monoclinic Mg2Zn2S2SeTe (No. 6) was studied in HISS (remark: doubtful: it includes the strain energy of another functional's geometry), where its E_mix (ref. Zn4S2SeTe and Mg4S2SeTe, both Pm) equals -4.625 meV atom⁻¹.